First-principles data

NaLaHfSnO6 [No. 82]; SCAN (remark: doubtful: it includes the strain energy of another functional's geometry); energy of mixing from NaLaHf2O6 and NaLaSn2O6 in the I-42m structure: -10.03 meV/atom